compound	system	functional	remark	common logarithm of the forward reaction rate coefficient (per second, from the adsorbed state) at 250 °C
amorphous SiO2 with 4.1 OH per nm²	reaction O-H* + RuCpEt(CO)2 → O-RuEt(CO)2* + CpH (RuCpEt(CO)2 = dicarbonyl(cyclopentadienyl)(ethyl)ruthenium), 1.45 nm² cell, gas at 10 Pa	transition-state theory on rev-vdW-DF2//r2SCAN+rVV10	this method missed its lab check on sticking probabilities; one patch of a glass that a learned potential made; the adsorbed and transition states count from slightly different forms of the surface; the reference surface relaxed to a lower form; the slab has a lower form; with estimated vibrations	1.4